Simulation summary

Ag₃Pd₅ (space group Cmmm), +1.6% uniaxial strain along [010]; HISS; volume: 16.0 Å³ per atom
Al₉Nb₂Ti (space group Fmmm); r²SCAN+SOC; volume: 15.7 Å³ per atom